Calculated properties

Formula & Symmetry & System & Functional & Remark & Result \\
\hline
Cs2AgBiF6 & Fm-3m & - & GGA-PBEsol & - & hole effective mass (harmonic mean over directions) 0.805 m₀ \\
orthorhombic ordered Zn$_{0.75}$Hg$_{0.25}$S$_{0.5}$Se$_{0.5}$ & No. 25 & - & GGA-PBE & doubtful & hole effective mass (harmonic mean over directions) 0.221 m₀ \\
monoclinic Rb$_2$N$_2$O$_3$Se$_2$S & No. 6 & ε$_{biax}$ = +1.6% in the (001) plane, all other strains zero & GGA-PBE & doubtful & hole effective mass (harmonic mean over directions) 3.308 m₀ \\
tetragonal LaOCl & No. 129 & - & r²SCAN & doubtful & hole effective mass (harmonic mean over directions) 1.560 m₀ \\
ordered W$_{0.5}$Mo$_{0.5}$Se$_2$ & - & free-standing 2D crystal, +1% equibiaxial in-plane strain & WC & - & hole effective mass (harmonic mean over directions) 0.519 m₀; E$_{strain}$ 2.455 meV atom⁻¹; avg. in-plane σ$_{2D}$ (tension > 0) 1.407 N/m \\
ordered WS$_{0.5}$Se$_{1.5}$ & - & free-standing 2D crystal & PW91 & - & hole effective mass (harmonic mean over directions) 0.434 m₀ \\
tetragonal NaSbO$_3$ & No. 127 & - & GGA-PBEsol & doubtful & hole effective mass (harmonic mean over directions) 1.253 m₀ \\
KLaSn2O6 & P4/mmm & +1% biaxial strain in the (110) plane & GGA-PBE & doubtful & hole effective mass (harmonic mean over directions) 2.047 m₀ \\
Ruddlesden-Popper Sr$_2$SnO$_4$ & No. 139 & ε$_{biax}$ = +1.6% in the (110) plane, all other strains zero & r²SCAN & doubtful & hole effective mass (harmonic mean over directions) 1.437 m₀; E$_{strain}$ 6.420 meV atom⁻¹ \\
triclinic ordered Hf$_{0.75}$Zr$_{0.25}$O$_2$ & No. 2 & - & r²SCAN+rVV10 & doubtful & hole effective mass (harmonic mean over directions) 1.308 m₀ \\
hexagonal bismuth niobium carbide (BiNbC$_2$) & No. 186 & - & GGA-PBE & - & hole effective mass (harmonic mean over directions) 0.432 m₀ \\
orthorhombic ordered Zr$_{0.25}$Ti$_{0.75}$O$_2$ & No. 65 & sheared by +4.5% between the [100] and [010] axes & LDA & - & hole effective mass (harmonic mean over directions) 3.403 m₀; E$_{strain}$ 2.730 meV atom⁻¹; shear stress τ 1.877 GPa \\
PbMg4Se5 & Imm2 & - & LDA & doubtful & hole effective mass (harmonic mean over directions) 1.807 m₀ \\
Ga3Al2P5 & R3m & - & GGA-PBEsol & - & hole effective mass (harmonic mean over directions) 0.259 m₀ \\
trigonal Zn$_3$SeTe$_2$ & No. 156 & - & GGA-PBEsol & - & hole effective mass (harmonic mean over directions) 0.227 m₀ \\
Sr2AlNbO6 & P4/mmm & -3% biaxial strain in the (100) plane, other dimensions held & r²SCAN & doubtful & hole effective mass (harmonic mean over directions) 1.241 m₀ \\
β-Si3N4 & P63/m & +2% biaxial strain in the (10-10) plane & GGA-PBE & - & hole effective mass (harmonic mean over directions) 1.001 m₀; E$_{strain}$ 11.64 meV atom⁻¹; avg. in-plane stress (+ = tension) 8.528 GPa \\
NaLiSb2F12 & R-3m & on the lattice of NaLiAs2F12 & GGA-PBE & doubtful & hole effective mass (harmonic mean over directions) 3.587 m₀ \\
tetragonal ordered Hf$_{0.5}$Zr$_{0.5}$Si$_{0.5}$Ge$_{0.5}$O$_4$ & No. 119 & ε$_{biax}$ = +3.6% in the (001) plane, all other strains zero & GGA-PBE & doubtful & hole effective mass (harmonic mean over directions) 2.611 m₀ \\
hexagonal HfSi$_2$C$_3$ & No. 186 & - & GGA-PBEsol & - & hole effective mass (harmonic mean over directions) 0.464 m₀ \\
norsethite BaMgC$_2$O$_6$ & No. 166 & - & GGA-PBE & - & hole effective mass (harmonic mean over directions) 1.860 m₀ \\
trigonal lithium calcium aluminum fluoride (LiCaAlF$_6$) & No. 163 & biaxial ε$_∥$ = +1%, (0001) plane & GGA-PBE & doubtful & hole effective mass (harmonic mean over directions) 8.117 m₀ \\
monoclinic ordered In$_{0.5}$Ga$_{0.5}$AlSe$_3$ & No. 8 & biaxial ε$_∥$ = -1.2%, (001) plane & r²SCAN & doubtful & hole effective mass (harmonic mean over directions) 0.708 m₀ \\
CsMgF3 & Pm-3m & +3% uniaxial strain along [111], other dimensions held & WC & - & hole effective mass (harmonic mean over directions) 1.289 m₀ \\